Simulation summary

* amorphous Ga-Zn oxide (Ga:Zn = 2:1), Ga atom (with a share of the trapped electrons; neighbours O at 1.88, 1.89, 2.17 and 2.28 Å; nearest metal Zn at 2.30 Å; 2.79 Å from the defect) at an O vacancy holding one H (charge -1; as H on metal; the missing O was bonded to 3 Ga; nearest metals Ga at 1.5 Å, Ga at 2.0 Å, Zn at 2.7 Å, Ga at 2.8 Å and Zn at 3.4 Å): r²SCAN (remark: not checked against measurements; a learned potential made the glass; metals trap two of the electrons; without the cell's charged background, about 0.2 eV higher per unit of positive charge; with the core hole its sign may differ) Ga 1s binding energy shift in the initial-state approximation, relative to the Ga mean in the pristine film -0.50 eV, initial-state chemical shift of the Ga 1s XPS binding energy from the same atom's defect-free value -0.11 eV
* ferroelectric Pca2_1 HfO2(111) film sandwiched between Ru(0001) electrodes under short-circuit conditions, 6 cation planes thick, hcp Ru strained to fit the film, abrupt single-domain model, polarization counted from cubic fluorite, with 1/2 F added for each outermost cation at its top interface, polarized away from the top interface, at the interface that the polarization points toward: r²SCAN+rVV10 (remark: not checked against measurements) d_int (last cation plane of the film to first plane of the electrode) 2.82 Å, buckling of the first electrode layer 0.16 Å, Bader charge per unit area of the electrode half nearer the interface -0.66 e/nm², mean Bader charge q_Bader of the film's outermost O -1.27 e, furthest extent of the film's oxygen beyond its last cation layer towards the electrode 0.80 Å
* reaction Pt(CH3)3(Cp)* → Pt(cyclo[CCHCHCHCH])(CH3)3* + H* on Si-terminated PtSi(011) (axes b < a < c) precovered with 5.7 Cl per nm², 1.58 nm² cell: rev-vdW-DF2 (remark: this method missed its lab check on clean surfaces' barriers; the surface itself rearranges; the layer rearranges into a higher form than its reference, and a lower one may exist) barrier height from the adsorbed reactant to the transition state 1.32 eV, saddle-point energy with respect to the gaseous reactant 0.89 eV
* ZnTe (F-43m) at a substitutional I doping level of 5.6×10²⁰ cm⁻³ (Te-site dopant fraction x = 3.12%), periodic array of neutral dopants, at the undoped r2SCAN+rVV10 lattice, no spin-orbit coupling: HSE06 on r²SCAN geometries (remark: not checked against measurements; the sampled k-points may miss some valleys) Fermi energy measured from the bottom of the conduction band in the dopant-free host with as many added electrons and a uniform neutralizing background 0.612 eV
* ordered In0.125Al0.875N in Cm, Pt replacing Al, an ordered alloy, on the 2a site with 4 N neighbours at a mean 1.91 Å: r²SCAN (remark: the spin is unsure) local magnetic moment on the Pt atom in charge state +1, within its PAW sphere 0.88 Bohr magnetons, local magnetic moment on the Pt atom in charge state 0, within its PAW sphere 1.39 Bohr magnetons, local magnetic moment on the Pt atom in charge state -2, within its PAW sphere 0.53 Bohr magnetons
* amorphous ternary oxide containing indium and zinc in a mole ratio of 2 to 1, O atom (bonded to 2 In and 2 Zn; 2.80 Å from the defect) at interstitial H (charge -1; as H on metal; nearest metals In at 1.9 Å, In at 2.0 Å, Zn at 2.5 Å, Zn at 2.8 Å and In at 3.0 Å): HSE06 on r²SCAN geometries (remark: such values missed their lab check; a learned potential made the glass; usually not the lowest form at this charge) ¹⁷O quadrupolar coupling constant C_Q 1.68 MHz
* gaseous SnOI2, name: diiodooxotin: ωB97M-V//ωB97X-D3(BJ) weight of I-centered 5p orbitals in the relaxed anion's excess-electron orbital 38 %, weight of Sn-centered 5s orbitals in the relaxed anion's excess-electron orbital 26 %, weight of Sn-centered 5p orbitals in the relaxed anion's excess-electron orbital 22 %, weight of O-centered 2p orbitals in the relaxed anion's excess-electron orbital 10 %
* h-BN in P63/mmc, Al on B's site next to C on B's site, at the measured lattice, charge 0, spin 1/2, about C1 symmetry, nucleus: N with 1 C at 1.43 Å and 2 B at 1.45 to 1.49 Å, 1.43 Å from the atom with the most spin: HSE06 ¹⁴N HFC principal value Aii (lowest in magnitude) -2.64 MHz, intermediate-magnitude principal value of the ¹⁴N hyperfine tensor -5.59 MHz, A(¹⁴N) principal value (largest in magnitude) -5.79 MHz, core-polarization contribution to the ¹⁴N isotropic hyperfine coupling constant 0.28 MHz
* CHOH* on Ru(0001) with C5H5 preadsorbed at 1.3 nm⁻², 1.59 nm² cell: rev-vdW-DF2 (remark: this method missed its lab check on clean surfaces; an adsorbed state may be short-lived) formation energy relative to CH4(g), H2O(g) and H2(g) 1.16 eV
* SiGe (F-43m) with Mg on 3.12% of the Ge sites (7.3×10²⁰ cm⁻³), ordered alloy, periodic array of neutral dopants, at the undoped r2SCAN lattice, no spin-orbit coupling: LAK on r²SCAN geometries (remark: not checked against measurements; its carriers are neither clearly free nor bound; the valence band edge is ill-defined) calculated mean height above the valence band edge of the minority-spin impurity band in the forbidden gap 0.17 eV, calculated minimum energy E_min of the impurity-derived minority-spin gap states (vs. VBM) 0.05 eV, calculated in-gap impurity band (IB) upper edge for minority spin (VBM = 0) 0.40 eV, occupancy of the minority-spin in-gap impurity band 14 %, Mg-projected weight of the in-gap impurity band (minority spin) 5 %, percentage of the dopant-induced minority-spin band in the gap residing on the atoms next to magnesium 31 %
* interstitial diffusion of C along the (110) twin boundary of MnP-type NiSi: RPBE (remark: not checked against measurements) energy barrier to migration along [001] 1.20 eV, energy barrier to migration along [1-10] 1.20 eV, lowest activation energy for migration along the boundary minus that in the bulk 0.30 eV, migration barrier in the easiest direction minus the bulk's, plus the segregation energy -0.36 eV
* Ga2O3 (amorphous), O atom (bonded to 4 Ga; 3.82 Å from the defect) at interstitial H (charge +1; as a hydroxyl; nearest metals Ga at 2.4 Å, Ga at 2.5 Å, Ga at 2.8 Å, Ga at 3.0 Å and Ga at 3.1 Å): LAK on r²SCAN geometries (remark: such values missed their lab check; a learned potential made the glass; includes a lasting rearrangement of the glass) ¹⁷O quadrupolar coupling constant C_Q -3.49 MHz